Simulation summary

1. TlSe-type In0.5Ga0.5Te(1 0 0) surface, 12.4 Å film: PET-OMat-S (machine-learned potential) surface energy 0.11 J/m^2
2. Zn3Mg2S2Te3(11-20) surface [R3m, #160], 6.3 Å film: SevenNet-l3i5 (machine-learned potential) surface energy 0.27 J/m^2
3. BiAsS3(0 0 1) surface [Pnma, #62], 13.0 Å film: HSE surface energy 0.11 J/m^2
4. NiPbF6 [R-3], Bi substituting for Pb, 1 in 4: r²SCAN net spin magnetic moment per cell 9 Bohr magnetons, largest single-site spin moment (m_max) 1.867 Bohr magnetons
5. U2Ni2Sn [P4/mbm], (100) surface, 13.3 Å film: GGA-PBEsol mean nearest-neighbor separation 2.570 angstrom, geometric slab thickness excluding atomic radii 11.35 angstrom, minimum interatomic distance 2.498 angstrom
6. YbLiO2, (001) slab, about 7 Å thick, with Er for the outermost Yb: GGA-PBEsol (remark: doubtful) mean nearest-neighbor separation 2.183 angstrom, vertical distance between the top and bottom atoms 5.363 angstrom, d_NN between a substituted site and the rest of the film 2.168 angstrom
7. AlAu2Pd2(1 0 1) surface [I4/mmm, #139], 8.6 Å film: r2SCAN+SOC near-Fermi-level density of states (DOS, window half-width ≈ 0.2 eV) 0.333 states/eV per atom
8. AlIn2Zr3(1 1 0) surface [P4/mmm, #123], 4.4 Å film: HSE (remark: doubtful: it includes the strain energy of another functional's geometry) surface energy 1.51 J/m^2
9. Ni5Ir2Mn2 [C2/m, #12]: GGA-PBEsol computed bandgap energy 0.00 eV
10. HfCr2CaO6 [R3, #146], manganese atom occupying a chromium lattice site (site 1 of 2), 1 in 8: r2SCAN+rVV10 (remark: doubtful: it includes the strain energy of another functional's geometry) substitution energy 1.11 eV
11. Al3As2Sb(1 0 0) surface [Pmn2_1, #31], 12.4 Å film: sX-LDA (remark: doubtful: it includes the strain energy of another functional's geometry) surface energy 0.83 J/m^2
12. CrInS3, chlorine atom occupying a sulfur lattice site (next to 1 Cr and 2 In) in a sheet, 1 in 12: r²SCAN (remark: doubtful) electron affinity (EA) 4.88 eV
13. InRh2Y2(0 1 0) surface [Immm, #71], 5.8 Å film: r2SCAN+D3(BJ) surface energy 1.69 J/m^2
14. ordered Si3.5Ge1.5C2 [R3, #146], nitrogen atom occupying a carbon lattice site (site 2 of 2), 12.5% N: vdW-DF computed largest spacing between adjacent energy levels near the Fermi level 0.815 eV, computed energy of the lowest unoccupied state relative to the highest occupied state 0.000 eV
15. Zr4BN2 [P21/m], neutral N vacancy, 28-atom cell, from the pure elements: GGA-PBEsol (remark: doubtful: it relaxed to a cell whose proportions differ from the given one's by over 8%) formation energy E_f 4.26 eV
16. ZnBa2AsSb [P2_1/m, #11]: HSE volume per atom 35.5 Å³ per atom
17. SrTaIr2Al [I-4m2], (100) surface, 8.4 Å film: r²SCAN computed bandgap energy 0.00 eV
18. Ni6CoHf2, (001) slab, about 12 Å thick (on the ordered crystal's own axes), with Pt for the outermost Ni: GGA-PBEsol mean nearest-neighbor separation 2.482 angstrom, vertical distance between the top and bottom atoms 10.41 angstrom, d_NN between a substituted site and the rest of the film 2.589 angstrom
19. PdRhLaP2, (100) slab, about 8 Å thick (on the ordered crystal's own axes): HSE work function 4.09 eV
20. β-InSe [P6_3/mmc, #194], tin atom occupying a selenium lattice site, 1 in 16: HSE06+D3(BJ) computed energy of the lowest unoccupied state relative to the highest occupied state 0.000 eV
21. ordered In0.625Ga0.375Te [I4/mmm, #139], neutral indium vacancy (site 2 of 2), 32-atom cell, from the pure elements: r²SCAN formation energy E_f 0.66 eV
22. Co5Fe3 [P4mm, #99]: GGA-PBEsol near-Fermi-level density of states (DOS, window half-width ≈ 0.4 eV) 0.995 states/eV per atom, spin polarization P close to the Fermi level -61.78 %, largest single-site spin moment (m_max) 2.710 Bohr magnetons
23. C11b AlCr2, copper atom occupying a chromium lattice site, 1 in 18: GGA-PBEsol substitution energy 0.44 eV
24. Ag3PO3 [R3c, #161]: r2SCAN+D4 hole effective mass m_h* harmonically averaged over directions 0.597 m_e
25. full-Heusler SnNi2Hf(1 1 0) surface, 4.4 Å film: HSE work function 4.18 eV
26. MnHgSe2 [R-3m], (11-20) surface, 8.4 Å film: HSE near-Fermi-level density of states (DOS, window half-width ≈ 0.2 eV) 0.167 states/eV per atom, spin polarization P close to the Fermi level 71.32 %, largest single-site spin moment (m_max) 3.950 Bohr magnetons
27. AlKRbF5 [Pmmm, #47], thallium atom occupying a potassium lattice site, 1 in 4: GAM (remark: doubtful: it includes the strain energy of another functional's geometry) substitution energy 1.91 eV
28. VZrHf2Se8 [P2/m, #10], titanium atom occupying a hafnium lattice site (site 1 of 2), 1 in 4: BEEF-vdW near-Fermi-level density of states (DOS, window half-width ≈ 0.4 eV) 0.288 states/eV per atom, spin polarization P close to the Fermi level 55.92 %, net spin magnetic moment per cell 2.166 Bohr magnetons, largest single-site spin moment (m_max) 1.324 Bohr magnetons
29. Ti5O2, (001) slab, about 8 Å thick, with Zr for the outermost Ti: HISS work function 2.84 eV
30. HgNaCsTe2(1 0 0) surface [I-4m2, #119], 9.5 Å film: HSE surface energy 0.16 J/m^2
31. Ga2GeS [I-42d], (110) surface, 4.0 Å film: GGA-PBEsol ionisation energy 5.22 eV
32. monoclinic Cu2SiS3(0 1 0) surface, 16.6 Å film: GGA-PBEsol surface energy 0.49 J/m^2